We ran r2SCAN, from the Fermi surface on cubic Ni2CuAl [#225] and found that its ⟨ω_p⟩ is 6.38 eV.
We ran DFT-r2SCAN on monoclinic La2FePdO6 [#12] (remark: the magnetic order is undecided) and found that its net magnetization is 0.40 μB/atom.
We ran r2SCAN, of the electrons alone, at long wavelengths on tetragonal CsCuF4 [#140] and found that its linear birefringence is 0.113 and its refractive index n is 1.554.
We ran DFT-PBE on Fe3Ge [Fm-3m] and found that its ρ is 8.53 g/cm3, its decomposition energy ΔE_d (compound minus competing phases) is -8 meV per atom, its cohesive energy (E_coh) is 4.71 eV per atom and its total density of states (TDOS) at E_F is 0.88 per eV per atom.
When tetragonal Ti2Tc [#139] is calculated with DFT-r2SCAN, the bulk resistivity at room temperature is 48.6 μΩ cm.
When cubic Ac4Ge3 [#220] is calculated with DFT-r2SCAN, the atomic volume is 33.6 Å^3/atom.
When trigonal ThAg2Bi2 [#164] is calculated with DFT-r2SCAN, the theoretical minimum direct energy gap is 0.97 eV.
We ran DFT-r2SCAN on tetragonal Mg5Pd [#123] and found that its ρ is 3.12 g/cm3, its decomposition energy ΔE_d (compound minus competing phases) is 52 meV per atom, its cohesive energy (E_coh) is 2.34 eV per atom and its total density of states (TDOS) at E_F is 0.38 per eV per atom.
When monoclinic PbLaAlS4 [#4] is calculated with DFT-r2SCAN, the ρ is 4.69 g/cm3, the decomposition energy ΔE_d (compound minus competing phases) is 40 meV per atom and the cohesive energy (E_coh) is 4.70 eV per atom.
When trigonal TiV3C2As2 [#156] is calculated with DFT-PBEsol, the resistivity anisotropy ρ_max/ρ_min is 1.22, the phonon-limited resistivity along the most conductive direction at 300 K is 20.92 μΩ cm, the line resistivity at 8 nm linewidth and 300 K (square cross-section) is 44.3 μΩ cm, the Drude scattering time τ at 300 K is 19.3 fs, the Drude plasma frequency ω_p from PBEsol is 3.26 eV and the phonon-limited electrical resistivity at 77 K from the Ziman formula is 1.64 μΩ cm.
We ran r2SCAN+rVV10 on orthorhombic K2AgP [#63] (remark: without LO-TO splitting) and found that its highest phonon wavenumber at q = 0 (without LO–TO splitting) is 301 cm-1.
When monoclinic Pb2BiO2 [#11] is calculated with rev-vdW-DF2, the net magnetization is 0.00 μB/atom.
When LiSbTeO6 [P312] is calculated with r2SCAN+rVV10, the atomic volume is 11.9 Å^3/atom.
We ran DFT-r2SCAN on rhombohedral Li4NBr [#166] and found that its ε_∞ is 3.95, its minimum optical vibrational frequency is 114 cm-1, its highest Γ-point phonon frequency including LO–TO splitting is 700 cm-1 and its Pekar factor 1/ε_∞ − 1/ε_0 is 0.148.
When Li2SeI6 [C2/m] is calculated with r2SCAN, of the electrons alone, at long wavelengths, the linear birefringence is 1.742 and the refractive index n is 2.702.
When Li6AgBiO6 [R-3m] is calculated with DFT-r2SCAN, the r2SCAN-calculated ε_inf is 4.44.
We ran r2SCAN+rVV10 on tetragonal Na2TlInTe4 [#121] and found that its net magnetization is 0.00 μB/atom.
We ran DFT-r2SCAN on PtIn2 [Fm-3m] and found that its theoretical band gap is 0.00 eV.
We ran DFT-r2SCAN on CaGeSe2 [R-3m] and found that its net magnetization is 0.00 μB/atom.
When monoclinic Cd3(BO3)2 [#12] is calculated with DFT-r2SCAN, the electron effective mass m* is 0.42 m₀.
We ran r2SCAN+rVV10 on orthorhombic K2TiS3 [#63] and found that its theoretical band gap is 1.36 eV.
We ran DFT-HSE06 on Li2CdGeO4 [Pmn21] and found that its theoretical minimum direct energy gap is 4.34 eV.
When orthorhombic Y5Pt4 [#62] is calculated with DFT-r2SCAN, the atomic volume is 23.1 Å^3/atom.
When orthorhombic SrNb2S4 [#44] is calculated with DFT-r2SCAN, the theoretical minimum direct energy gap is 1.37 eV.